rev-vdW-DF2 predicts that the MeOH adsorbate on a clean ZrN(100) surface (coverage 0.73 per nm², intact) (remark: the program warned about an electronic state) has a shortest bond from adsorbate O to surface Zr of 2.39 Å.